Computed values

With HISS, we obtain for Cu3AsSe4 [I-42m] ([001] axis strained uniaxially by -0.8%) (remark: doubtful) a calculated E_gap of 1.0 eV. When unstrained Cu3AsSe4 (I-42m) is measured, the band gap is 0.88 eV (298 K).
Calculations on SnGeCO6 [P312] with evGW0@r2SCAN yield a calculated E_gap of 3.1 eV.
With HSE12, we obtain for NbOsSb [F-43m] a calculated E_gap of 1.2 eV.
With DD-RSH-CAM, we obtain for CdZnSi2Sb2P2 [C2] a calculated E_gap of 0.9 eV.